Simulation summary

ωB97M-V/SMD//B3LYP-D4 with no outer waters run on aqueous [Zr(NH2O)(OH)3(H2O)2], distorted pentagonal bipyramidal, singlet, ligand bound by 1 O on N and 1 amine N; ligand, in any protonation state: hydroxylamine finished: Wiberg bond order from Zr to the ligand's O on N = 0.65, Wiberg bond index (WBI) for Zr–N(amine) = 0.40, lowest Zr–OH Wiberg bond index = 0.71, largest Zr–O(hydroxo) Wiberg bond index = 0.78, minimum Zr–water Wiberg bond order = 0.21, highest Wiberg bond index (WBI) between Zr and a coordinated water molecule = 0.24